Calculated properties

formula  symmetry  functional  shear modulus (Hill average) [GPa]  Young's modulus (Hill average) [GPa]  elastic constant C11 [GPa]  elastic constant C12 [GPa]  elastic constant C13 [GPa]  elastic constant C33 [GPa]
TaWCo₆  P6̄m2, No. 187  PET-OMat-S (machine-learned potential)  124.1  318.1  423.5  173.5  135.8  446.3